Simulation summary

## AuNiSi2 [Pmn21]
PBE results
electronic density of states near the Fermi level (within about 0.2 eV): 0.358 states/eV per atom

## WC [Fm-3m], -1.5% biaxial strain in the (110) plane
r²SCAN+D3(BJ)-ATM+SOC results
lowest optical phonon frequency at Γ (imaginary shown as negative): 387.6 cm⁻¹

## Sn6C5Ge [P3m1], at p = 4.5 GPa
PBEsol results
electronic density of states near the Fermi level (within about 0.4 eV): 0.183 states/eV per atom

## Sr2LiGe3 [Pnnm], uniaxial strain ∥ [010]: -3%
PBEsol results
electronic density of states near the Fermi level (within about 0.4 eV): 0.250 states/eV per atom
energy difference ΔE with respect to the unstrained lattice: 5.780 meV/atom
σ (uniaxial, tension positive): -2.589 GPa